We ran DFT (r2SCAN) on CaY2Ir9 (R-3m, no. 166) and found that its distance between nearest iridium atoms is 2.61 Å, its shortest Y–Ir bond length is 3.03 Å and its shortest Ca–Ir bond length is 3.05 Å.
We ran DFT (r2SCAN) on LiFeN (Pnma, no. 62) and found that its shortest Fe–N bond length is 1.88 Å and its shortest Li–N bond length is 2.05 Å.
We ran DFT (r2SCAN) on Ca3RuN3 (P63/m) and found that its shortest Ru–N bond length is 1.87 Å and its shortest Ca–N bond length is 2.46 Å.
When TiNb2Ga (P4/mmm, no. 123) is calculated with DFT (r2SCAN), the distance between nearest niobium atoms is 2.75 Å and the shortest Ti–Ga bond length is 2.75 Å.
When Pb3O(BO3)F (Pbcm, no. 57) is calculated with r2SCAN+rVV10, the shortest B–O bond length is 1.38 Å, the shortest Pb–O bond length is 2.18 Å and the shortest Pb–F bond length is 2.54 Å.
When Li4CoH6 (P4/mnc, no. 128) is calculated with DFT (r2SCAN), the shortest Co–H bond length is 1.59 Å and the shortest Li–H bond length is 2.03 Å.
When C10H10Br4Cl2N2O2U (P-1, no. 2) is calculated with r2SCAN+rVV10, the shortest U–Br bond length is 2.81 Å.
We ran r2SCAN+U+rVV10 on K2CdVCl6 (Fm-3m) and found that its shortest V–Cl bond length is 2.47 Å, its shortest Cd–Cl bond length is 2.58 Å and its shortest K–Cl bond length is 3.57 Å.
We ran DFT (r2SCAN) on Mg6MnS8 (Fm-3m, no. 225) and found that its shortest Mn–S bond length is 2.40 Å and its shortest Mg–S bond length is 2.58 Å.
We ran DFT (r2SCAN) on Ca2La (Cmcm) and found that its distance between nearest calcium atoms is 3.82 Å and its distance between nearest lanthanum atoms is 3.82 Å.
When Sr2ZnIn3 (Cm, no. 8) is calculated with DFT (r2SCAN), the shortest Zn–In bond length is 2.81 Å, the distance between nearest indium atoms is 2.95 Å and the shortest Sr–In bond length is 3.37 Å.
We ran r2SCAN+rVV10 on Ba8Bi5Br (I-4, no. 82) and found that its shortest Ba–Bi bond length is 3.47 Å and its shortest Ba–Br bond length is 3.56 Å.
When Ta6S (P-1, no. 2) is calculated with DFT (r2SCAN), the shortest Ta–S bond length is 2.44 Å and the distance between nearest tantalum atoms is 2.62 Å.
We ran r2SCAN+U on Ag3PuBr2F6 (C2/m, no. 12) and found that its shortest Pu–F bond length is 2.07 Å, its shortest Ag–F bond length is 2.52 Å and its shortest Ag–Br bond length is 2.57 Å.
When Sc4Ni3Zn (P4/mmm) is calculated with DFT (r2SCAN), the shortest Sc–Ni bond length is 2.73 Å and the shortest Sc–Zn bond length is 2.80 Å.
When SrMg14FeO16 (Pmmm) is calculated with r2SCAN+U, the shortest Fe–O bond length is 1.96 Å, the shortest Mg–O bond length is 1.96 Å and the shortest Sr–O bond length is 2.18 Å.
When Sr2CdZnO2Se2 (P3m1, no. 156) is calculated with DFT (r2SCAN), the shortest Zn–O bond length is 1.88 Å, the shortest Cd–O bond length is 2.13 Å, the shortest Sr–O bond length is 2.45 Å, the shortest Zn–Se bond length is 2.52 Å and the shortest Cd–Se bond length is 2.64 Å.
We ran DFT (r2SCAN) on Y2ScIr2 (P4/mbm, no. 127) and found that its distance between nearest iridium atoms is 2.71 Å, its shortest Sc–Ir bond length is 2.81 Å and its shortest Y–Ir bond length is 2.88 Å.
We ran r2SCAN+U on Co3B7O13Br (F222) and found that its shortest B–O bond length is 1.43 Å, its shortest Co–O bond length is 2.04 Å and its shortest Co–Br bond length is 2.84 Å.
We ran DFT (r2SCAN) on SrPdBN (P4/nmm, no. 129) and found that its shortest B–N bond length is 1.36 Å, its shortest Pd–B bond length is 2.31 Å and its shortest Sr–N bond length is 2.62 Å.
We ran r2SCAN+rVV10 on Th2IrBr2 (R-3m, no. 166) and found that its shortest Th–Ir bond length is 2.85 Å and its shortest Th–Br bond length is 3.15 Å.
When Ca2Sc2Si2O (I4/mmm, no. 139) is calculated with DFT (r2SCAN), the shortest Sc–O bond length is 2.15 Å, the shortest Ca–O bond length is 2.65 Å and the shortest Sc–Si bond length is 2.88 Å.
When LaPTe (Pnma) is calculated with r2SCAN+rVV10, the distance between nearest phosphorus atoms is 2.27 Å, the shortest La–P bond length is 2.97 Å and the shortest La–Te bond length is 3.14 Å.
When Ta3GaN (Cmcm, no. 63) is calculated with DFT (r2SCAN), the shortest Ta–N bond length is 2.12 Å and the shortest Ta–Ga bond length is 2.64 Å.